Calculated properties

formula; space group; method; remark; result
CsCu(SO4)2; C2/m, #12; HSE06; -; calculated band gap 1.9 eV
Li3CrF6; Pna21; r²SCAN+U; -; "bulk over shear modulus 1.84; longitudinal sound speed 5.88 km/s; transverse sound speed 3.30 km/s; mean sound speed 3.68 km/s; Debye temperature 510 K; minimum lattice thermal conductivity 1.5 W/(m K)"
Ba2ZnZrSe5; Cmc2_1, #36; r²SCAN+rVV10; -; distance to the next valence band 0.00 eV
Ba2Pd2Zn; Immm, #71; r2SCAN; -; "interband ε2 (3 eV) 8.9; interband ε2 (5 eV) 4.3"
Na2FeGeF6; P1; r²SCAN+U; -; "field gradient Vzz (Fe) 18.3 ×10²¹ V/m²; field gradient's asymmetry (Fe) 0.02; field gradient Vzz (Ge) 3.38 ×10²¹ V/m²; field gradient's asymmetry (Ge) 0.63; quadrupole coupling size (Ge) 16.0 MHz; highest NQR line (Ge) 2.58 MHz"
Co2O3; Pbca; r²SCAN+U; -; "mean Bader charge (Co) 1.52 e; mean Bader charge (O) -1.01 e"
La2YRhAl3Si2; Amm2; r2SCAN; -; bulk modulus 85 GPa
ZnBeS2; Cm; r2SCAN; -; "calculated least direct gap slope with log volume -0.34 eV; hydrostatic bulk modulus 86.3 GPa"
Ca3Pt4Cd8; Fm-3m, #225; r2SCAN; -; "field gradient Vzz (Ca) 0.43 ×10²¹ V/m²; field gradient's asymmetry (Ca) 0.00; quadrupole coupling size (Ca) 0.424 MHz; highest NQR line (Ca) 0.091 MHz"
C14 Laves phase ErOs2; -; r2SCAN; -; bulk modulus 233 GPa
NiRuGa2; Fm-3m; r2SCAN; -; "electrons per atom (filled shells, Ni 3d) 8.9; band centre from the Fermi level (filled shells, Ni 3d) -2.42 eV; electrons per atom (filled shells, Ru 4d) 7.6; band centre from the Fermi level (filled shells, Ru 4d) -2.74 eV; electrons per atom (filled shells, Ga 4s) 1.0; band centre from the Fermi level (filled shells, Ga 4s) -8.17 eV"
Rb8Pt3O8; C2/m, #12; r²SCAN+rVV10; -; "electrons per atom (filled shells, Rb 4p) 6.0; band centre from the valence band top (filled shells, Rb 4p) -11.20 eV; electrons per atom (filled shells, Pt 5d) 8.1; band centre from the valence band top (filled shells, Pt 5d) -3.66 eV; electrons per atom (filled shells, O 2p) 5.0; band centre from the valence band top (filled shells, O 2p) -3.36 eV"
Sr7Bi3N2; Cmmm; r²SCAN+rVV10; -; "mean Bader charge (Sr) 1.35 e; mean Bader charge (Bi) -1.83 e; mean Bader charge (N) -1.98 e"
CuN4S4Cl2; Pnma, #62; r²SCAN+rVV10; -; "mean Bader charge (Cu) 1.03 e; mean Bader charge (N) -1.43 e; mean Bader charge (S) 1.43 e; mean Bader charge (Cl) -0.52 e"
Au2UI8; P-1, #2; r²SCAN+rVV10; -; largest spin moment within a sphere 1.51 μB
Rb2LiAl3H12; R-3m, #166; r2SCAN; -; "mean Bader basin volume (Rb) 27.0 Å³; mean Bader basin volume (Li) 3.6 Å³; mean Bader basin volume (Al) 4.6 Å³; mean Bader basin volume (H) 11.3 Å³"
Cs2USeBr5; I4mm; r²SCAN+U; -; formation energy -1.7 eV/atom
Ti5Ta4W2; P-1, #2; r2SCAN; -; bulk modulus 161 GPa
SrCaLaBiO6; P-4n2, #118; r2SCAN; -; distance to the next valence band 0.00 eV
YMgGaSn; Pmmm, #47; r2SCAN; -; "reflectance (450 nm) 62 %; reflectance (550 nm) 64 %; reflectance (633 nm) 65 %; reflectance (650 nm) 65 %"
K2CeU2S6; C2/m, #12; r²SCAN+rVV10; -; states at Fermi level with spin-orbit coupling 0.23 per eV per atom
TiNiCuZn; F-43m; r2SCAN; -; "nearest neighbours (Ni–Zn) 2.54 Å; nearest neighbours (Ti–Cu) 2.54 Å; nearest neighbours (Ti–Ni) 2.54 Å"
Sm2B4O9; P-1, #2; r²SCAN shifted to the HSE06 gap; 4f levels left out; "onset of direct absorption at 1 per μm 7.39 eV; calculated onset above band gap 0.14 eV; onset of direct absorption at 10 per μm 7.82 eV; direct absorption at 589 nm 0.00 per μm; efficiency of an ideal solar cell 0.5 μm thick by direct absorption 0.0 %"
Sr2ScRuO6; C2/m, #12; HSE06; -; calculated least direct gap 2.29 eV
Au4Ga2Sn; R-3m; r2SCAN; -; "plasma frequency 7.29 eV; rms Fermi velocity 10.8 ×10⁵ m/s; resistivity times mean free path 10.3 ×10⁻¹⁶ Ω m²; lowest plasma frequency 7.03 eV; highest plasma frequency 7.41 eV; resistivity times mean free path along best axis 10.0 ×10⁻¹⁶ Ω m²"
EuAuIn; Pnma, #62; r2SCAN; -; "field gradient Vzz (Eu) 6.27 ×10²¹ V/m²; field gradient's asymmetry (Eu) 0.07; quadrupole coupling size (Eu) 137 MHz; highest NQR line (Eu) 41.0 MHz; field gradient Vzz (In) 8.18 ×10²¹ V/m²; field gradient's asymmetry (In) 0.60"
BiCu3Se3; R-3, #148; r2SCAN; -; "bulk over shear modulus 4.09; longitudinal sound speed 2.78 km/s; transverse sound speed 1.19 km/s; mean sound speed 1.35 km/s; Debye temperature 146 K; minimum lattice thermal conductivity 0.38 W/(m K)"
dirubidium rhodizonate (RbC3O3); C2/m, #12; r2SCAN; -; electron effective mass 2.10 m_e
Y4O4Te3; Amm2, #38; r2SCAN; -; "electrons per atom (filled shells, Y 4d) 1.3; band centre from the valence band top (filled shells, Y 4d) -4.82 eV; electrons per atom (filled shells, O 2p) 4.9; band centre from the valence band top (filled shells, O 2p) -4.91 eV; electrons per atom (filled shells, Te 5s) 1.8; band centre from the valence band top (filled shells, Te 5s) -11.77 eV"
RbIn2GaI8; P-3, #147; r²SCAN+rVV10; -; formation energy -0.7 eV/atom
Nb3SI3Br3Cl; P3m1, #156; r²SCAN+rVV10; -; "electron mass (in the ab plane) 4.7 m_e; electron mass (along c) 1.2 m_e"
Cu2ZnInS4; I-42m, #121; r2SCAN; -; "electrons per atom (filled shells, Cu 3d) 9.6; band centre from the Fermi level (filled shells, Cu 3d) -1.94 eV; electrons per atom (filled shells, Zn 3d) 10; band centre from the Fermi level (filled shells, Zn 3d) -6.78 eV; electrons per atom (filled shells, In 5s) 1.0; band centre from the Fermi level (filled shells, In 5s) -6.95 eV"